DFT results

| crystal | symmetry | method | formation energy from the elements [eV atom⁻¹] |
|---|---|---|---|
| Zn2AlO2N | Pca21 | r2SCAN | -1.67 |
| Ti2V4O9 | P-3c1 | r2SCAN+rVV10 | -2.94 |
| Li2MgZrO4 | #119 | r2SCAN+rVV10 | -2.99 |
| Mg2Ag3 | I4/mmm | r2SCAN+rVV10 | -0.15 |
| Ta5W3 | P4/mmm | r2SCAN | -0.08 |
| CdGe2O5 | P-1 | r2SCAN | -1.71 |
| Zr3SiO8 | I-42m | r2SCAN+rVV10 | -3.60 |
| Ca2Ni12P7 | #174 | r2SCAN | -0.72 |
| SrYO | #12 | r2SCAN+rVV10 | -2.10 |
| Ba4AuSn11O16 | #1 | r2SCAN | -1.74 |
| Y3GaO | #62 | r2SCAN+rVV10 | -1.59 |
| BaPbTi2O6 | #38 | HSE06 | -2.80 |
| Zn3TeS2 | #36 | HSE06 | -0.82 |
| TaAlB | Cmcm | r2SCAN | -0.55 |
| SrGa2B2O7 | #63 | r2SCAN | -2.56 |
| Zn4Te3Se | P-43m | r2SCAN | -0.62 |